Computed values

DFT-LDA gives a parallel bilayer of WSi2N4 midway between AbBcBbA BcCaCcB and AbBcBbA CaAbAaC stacking (stacking written from the bottom layer up, anion sites capitalized, field D/ε0 applied normal to the layers, positive toward the top, no relaxation in the field) (remark: not checked against measurements) an energy relative to AbBcBbA BcCaCcB stacking at -2 V/nm of 8.86 meV per unit cell, an energy relative to AbBcBbA BcCaCcB stacking at -1 V/nm of 9.42 meV per unit cell, an energy relative to AbBcBbA BcCaCcB stacking at -0.4 V/nm of 9.75 meV per unit cell, an energy relative to AbBcBbA BcCaCcB stacking at 0 V/nm of 9.97 meV per unit cell, an energy relative to AbBcBbA BcCaCcB stacking at 0.4 V/nm of 10.19 meV per unit cell and an energy relative to AbBcBbA BcCaCcB stacking at 1 V/nm of 10.52 meV per unit cell. rev-vdW-DF2 gives a parallel bilayer of MoSi2N4 midway between AbBcBbA BcCaCcB and AbBcBbA CaAbAaC stacking (sites lettered from the bottom, anions in capitals, in an applied vertical field D/ε0, positive upward, atoms held fixed) (remark: not checked against measurements) an energy relative to AbBcBbA BcCaCcB stacking at -2 V/nm of 10.27 meV per unit cell, an energy relative to AbBcBbA BcCaCcB stacking at -1 V/nm of 10.82 meV per unit cell, an energy relative to AbBcBbA BcCaCcB stacking at -0.4 V/nm of 11.15 meV per unit cell, an energy relative to AbBcBbA BcCaCcB stacking at 0 V/nm of 11.37 meV per unit cell, an energy relative to AbBcBbA BcCaCcB stacking at 0.4 V/nm of 11.59 meV per unit cell and an energy relative to AbBcBbA BcCaCcB stacking at 1 V/nm of 11.92 meV per unit cell.